Calculated properties

When an In atom (with a share of the trapped electrons; neighbours O at 2.08, 2.10 and 2.11 Å; nearest metal In at 2.95 Å; 6.15 Å from the defect) at an O vacancy holding one H (charge -1; as H on metal; the missing O was bonded to 3 In; nearest metals In at 1.9 Å, In at 2.0 Å, In at 2.2 Å, Zn at 3.0 Å and In at 3.1 Å) in amorphous InGaZnO4 is calculated with HSE06 on r2SCAN geometries (remark: such values missed their lab check, which had only other elements; a learned potential made the glass; it may ionize in a larger cell; metals trap two of the electrons, and in HSE06 such forms are almost never as stable as charge +1), the ¹¹⁵In NQCC (C_Q) is 135 MHz and the quadrupolar asymmetry parameter η_Q is 0.10.